Calculated properties

According to PBEsol, TiGeO4 (No. 119) (-3.6% equibiaxial strain in (110)) has an ε(0) of 17. At the PBEsol level, ordered Mg0.5Zn0.5S (No. 33) shows an ε(0) of 8. At the N12 level, Ta3Nb5Au2 (Amm2) (at 8 GPa) shows a cell volume per atom of 17 A^3/atom. At the PET-OMat-S (machine-learned potential) level, Ti2TaMoC4 (No. 10) shows a cell volume per atom of 10 A^3/atom.